{"formula": "trigonal Hg4SSeTe2", "sg": "P3m1", "xc": "PBEsol", "lowest ω_opt(Γ) (< 0 if imaginary) [1/cm]": 16.47}
{"formula": "HfTa2Al4", "sg": "I4/mmm", "xc": "HSE06", "lowest ω_opt(Γ) (< 0 if imaginary) [1/cm]": 78.28}
{"formula": "tetragonal Zr-Nb-W compound ZrNb2W", "sg": "P4/mmm", "xc": "PET-OMat-S (machine-learned potential)", "lowest ω_opt(Γ) (< 0 if imaginary) [1/cm]": 107.0}
{"formula": "IrAgSn4", "sg": "P4/mmm", "xc": "PET-OMat-S (machine-learned potential)", "lowest ω_opt(Γ) (< 0 if imaginary) [1/cm]": 43.27}
{"formula": "tetragonal Ga5PAs4", "sg": "I-4m2", "case": "-1.6% biaxial strain in the (001) plane", "xc": "GFN1-xTB (tight binding)", "lowest ω_opt(Γ) (< 0 if imaginary) [1/cm]": 50.26}
{"formula": "D022 TaPd3", "sg": "I4/mmm", "case": "+1.5% biaxial strain in the (001) plane", "xc": "CHGNet 0.3.0 (machine-learned potential)", "lowest ω_opt(Γ) (< 0 if imaginary) [1/cm]": 65.15}
{"formula": "Bi3AsO4F4", "sg": "P1", "xc": "r²SCAN+D3(BJ)", "lowest ω_opt(Γ) (< 0 if imaginary) [1/cm]": 56.42}
{"formula": "cubic hafnium nitride Hf4N", "sg": "Pm-3m", "case": "-2.25% uniaxial strain along [001]", "xc": "HSE06", "lowest ω_opt(Γ) (< 0 if imaginary) [1/cm]": 81.41}